{"compound": "yttrium adatom on gold (100)", "method": "r2SCAN+rVV10", "remark": "the adatom is metastable, as it's lower once it enters or rearranges the surface", "distance to the closest Au atom at the energetically most favorable site [Å]": 2.75, "had at the global-minimum site (zero at the clean surface's outermost atom) [Å]": 1.65, "Bader charge at the most stable site [e]": 1.76, "unsigned Hirshfeld spin moment of the adatom in its ground-state adsorption site [μ_B]": 0.00}